Computed values

At the DFT (PBEsol) level, trigonal Al1 B1 P1 Sb1 (space group P3m1) shows a volume of 19.3 A^3/atom. At the DFT (PBEsol) level, a (112̄0)-oriented rhombohedral As4 Ga4 In1 P1 surface (space group R3m) (6.0 Å thin film) shows an E_surf of 0.68 J m-2.